Computed values

## Y8CAs3Te4 (space group R-3m)
r2SCAN+rVV10 results
formation energy: -1.60 eV per atom

## AgVWO6 (space group P-31c)
DFT (r2SCAN) results
formation energy: -1.96 eV per atom

## orthorhombic Au2IrSc5 (space group Pbam)
DFT (r2SCAN) results
formation energy: -0.80 eV per atom

## orthorhombic CaGe (space group Cmcm)
DFT (r2SCAN) results
formation energy: -0.74 eV per atom

## hexagonal GaAuZr4N2 (space group P-6m2)
DFT (r2SCAN) results
formation energy: -1.24 eV per atom

## orthorhombic Ag2Rh2La5 (space group Cmce)
DFT (r2SCAN) results
formation energy: -0.47 eV per atom

## monoclinic C4H20I8N2O4Sb2 (space group P21/c)
r2SCAN+rVV10 results
formation energy: -0.53 eV per atom

## tetragonal Pd4Si (space group P4/nbm)
DFT (r2SCAN) results
formation energy: -0.45 eV per atom

## tetragonal IrRhVMg (space group P4mm)
DFT (r2SCAN) results
formation energy: -0.53 eV per atom

## monoclinic Zn2Au4Ti3 (space group C2/m)
DFT (r2SCAN) results
formation energy: -0.35 eV per atom

## monoclinic C12H24S4 (space group P21)
r2SCAN+rVV10 results
formation energy: -0.13 eV per atom

## triclinic MoNd2Te4O14 (space group P-1)
DFT (r2SCAN) results
formation energy: -2.00 eV per atom

## monoclinic In2Pd8Ti (space group C2/m)
DFT (r2SCAN) results
formation energy: -0.51 eV per atom

## triclinic C24H18Cl2N2PdS2 (space group P-1)
r2SCAN+rVV10 results
formation energy: -0.04 eV per atom

## orthorhombic BeCs2H4 (space group Pnma)
DFT (r2SCAN) results
formation energy: -0.38 eV per atom

## TaNbS4 (space group P-6m2)
r2SCAN+rVV10 results
formation energy: -1.22 eV per atom

## triclinic K4P4O12·2H2O (space group P-1)
DFT (r2SCAN) results
formation energy: -2.12 eV per atom
observed: K2H2P2O7 (phase not stated): formation enthalpy = -2815.8 kJ/mol (298 K)

## hexagonal Fe12Sm2P7 (space group P-6)
DFT (r2SCAN) results
formation energy: -0.54 eV per atom

## monoclinic BiBaLiS3 (space group P21/m)
r2SCAN+rVV10 results
formation energy: -1.40 eV per atom

## CaScZn4 (space group Pmmm)
DFT (r2SCAN) results
formation energy: -0.32 eV per atom

## orthorhombic ScBa2As2 (space group Ibam)
r2SCAN+rVV10 results
formation energy: -1.32 eV per atom

## C10H16Cl3N5Os (space group C2/c)
r2SCAN+rVV10 results
formation energy: -0.17 eV per atom

## KCu5V3O13 (space group P-1)
DFT (r2SCAN) results
formation energy: -1.72 eV per atom

## La2ZnSe4 (space group P21/m)
r2SCAN+rVV10 results
formation energy: -1.83 eV per atom

## trigonal ordered PtSb0.5As0.5 (space group P3m1)
DFT (r2SCAN) results
formation energy: -0.37 eV per atom

## monoclinic AlH2P3O10·2H2O (space group P2/c)
r2SCAN+rVV10 results
formation energy: -1.99 eV per atom

## tetragonal IrNiNb2 (space group P4/mmm)
DFT (r2SCAN) results
formation energy: -0.38 eV per atom

## tetragonal ordered In0.5Ga0.5Bi (space group I-42d)
r2SCAN+rVV10 results
formation energy: -0.01 eV per atom

## CsLiPu2Se4 (space group Cmcm)
r2SCAN+rVV10 results
formation energy: -1.79 eV per atom

## orthorhombic Al2TaSc (space group Pmmm)
DFT (r2SCAN) results
formation energy: -0.34 eV per atom

## tetragonal Na2FrF3 (space group I4/mmm)
DFT (r2SCAN) results
formation energy: -2.86 eV per atom

## orthorhombic InZn5Zr6 (space group Immm)
DFT (r2SCAN) results
formation energy: -0.30 eV per atom